First-principles data

At the rev-vdW-DF2 level, the band of the Si-O stretch of OH bonded to Si (mixed with the motion of the slab's own bonds; the lower in wavenumber of 2 such; 2 modes per cell) at the reacting site after the step O-H* + SiMe2(NMe2)2 → O-SiMe2(NMe2)* + HNMe2 on α-cristobalite SiO2(101) with 4.9 single silanols per nm² (1.6 nm² cell) (remark: the product may have lower forms) shows a mean length of the stretching bonds of 1.643 Å.

According to r2SCAN+rVV10, the band of the Mo-Si stretch of Si bonded to Mo and three Si (mixed with the motion of the slab's own bonds; one mode per cell) at the reacting site after the step Si-H* + Mo(NtBu)2(NMe2)2 → Si-Mo(NtBu)2(NMe2)* + HNMe2 on H–Si(100)(2×1) with one Si–H bond per dimer atom (in-plane cell area of 1.2 nm²) (remark: the product may have lower forms) has a mean length of the stretching bonds of 2.615 Å, a Cartesian force constant between the bond's two atoms (along the bond) of 6.7 eV/Å² and a share of the named motion in the band of 23 %.

According to r2SCAN+rVV10, the band of the antisymmetric C-H stretch of CH2 bonded to O and Ru (one mode per cell) at the reacting site after the step OMe* → H2C=O* + H* (earlier: OMe is adsorbed alone) on pristine Ru(0001) slab (in-plane cell area of 1.0 nm²) (remark: the product may have lower forms) has a mean length of the stretching bonds of 1.097 Å and a Cartesian force constant between the bond's two atoms (along the bond) of 28.8 eV/Å².

According to rev-vdW-DF2, the band of the Hf-F stretch of F bonded to Hf and Mo (mixed with the symmetric Mo-F stretch of F bonded to Hf and Mo; the highest in wavenumber of 3 such; one mode per cell) at the reacting site after the step MoF6 → MoF5* + F* on clean monoclinic HfO2(-111) surface (in-plane cell area of 1.3 nm²) (remark: other bonds also changed, which the equation doesn't show; the product may have lower forms) has a mean length of the stretching bonds of 2.129 Å.

At the r2SCAN+rVV10 level, the band of the symmetric N-H stretch of NH2 bonded to Mo and N (one mode per cell) at the reacting site after the step N2H4 → NHNH2* + H* (N2H4 dissociates at a bond to H) on pristine Mo(110) slab (in-plane cell area of 1.1 nm²) (remark: the product may have lower forms) shows a mean length of the stretching bonds of 1.021 Å and a Cartesian force constant between the bond's two atoms (along the bond) of 38.1 eV/Å².